DFT results

CaPd2Ge [Cmcm] was studied in r2SCAN, where its occupation n_4d per Pd atom equals 9.4, its Pd 4d-band center vs. EF (occupied states) equals -3.14 eV, its occupation n_4s per Ge atom equals 1.5, its Ge 4s-band center vs. EF (occupied states) equals -8.90 eV, its occupation n_4p per Ge atom equals 3.1 and its Ge 4p-band center vs. EF (occupied states) equals -3.43 eV.
GeNb3(PO4)6 [R3] was studied in r2SCAN, where its occupation n_4s per Ge atom equals 0.6, its mean energy of the filled germanium 4s states measured from the valence band edge equals -13.40 eV, its occupation n_4p per Ge atom equals 0.8, its mean energy of the filled germanium 4p states measured from the valence band edge equals -9.60 eV, its occupation n_4d per Nb atom equals 2.4 and its mean energy of the filled niobium 4d states measured from the valence band edge equals -7.21 eV.